First-principles data

We ran PET-OMat-S (machine-learned potential) on ZnPbPAs (R3m, rhombohedral) and found that its E_f is 0.02 eV per atom.
When ordered In0.75Ga0.25Se0.75S0.25 (P3m1, trigonal) is calculated with r2SCAN+rVV10, the E_f is -0.67 eV per atom.
When ScPS2Te2 (C2, monoclinic) is calculated with LDA (remark: doubtful: it includes the strain energy of another functional's geometry), the E_f is -0.64 eV per atom.
We ran vdW-DF on BaPbO3 (Imma) (started as Imma) and found that its E_f is -1.89 eV per atom.
When intermetallic FeCo2Ni3 (C2/m, monoclinic) is calculated with PBE (remark: doubtful: it includes the strain energy of another functional's geometry), the E_f is -0.01 eV per atom.
We ran PBEsol on intermetallic Pt2Cu (I4/mcm, tetragonal) and found that its E_f is 0.11 eV per atom.
When intermetallic Li4CoZnIn2 (R3m, rhombohedral) is calculated with PBEsol, the E_f is -0.14 eV per atom.
We ran SevenNet-0 (machine-learned potential) on intermetallic Pd2NiSn (Pmmn, orthorhombic) and found that its E_f is -0.38 eV per atom.
We ran PBEsol on intermetallic Ru7Pt (Im-3m, cubic) and found that its E_f is 0.63 eV per atom.
When Cu3CTe (Pmmm) is calculated with SCAN (remark: doubtful: it includes the strain energy of another functional's geometry), the E_f is 0.54 eV per atom.
We ran PBE+D3(BJ) on ordered Rb0.5K0.5O4Br (R3m, rhombohedral) (remark: doubtful) and found that its E_f is -0.44 eV per atom.
We ran LDA on SnPbSSe (R3m, rhombohedral) and found that its E_f is -0.49 eV per atom.
When ordered Al0.5In1.5O3 (Pm, monoclinic) is calculated with PBEsol, the E_f is -1.81 eV per atom.
We ran PBE on AlTaO4 (P-4m2) (remark: doubtful: it includes the strain energy of another functional's geometry) and found that its E_f is -2.67 eV per atom.
When iridium cobalt nickel silicide (IrCoNi2Si4) (Pm, monoclinic) is calculated with r2SCAN (remark: doubtful: it includes the strain energy of another functional's geometry), the E_f is -0.53 eV per atom.
When PtCoB2 (Pmn21) is calculated with SevenNet-l3i5 (machine-learned potential), the E_f is -0.25 eV per atom.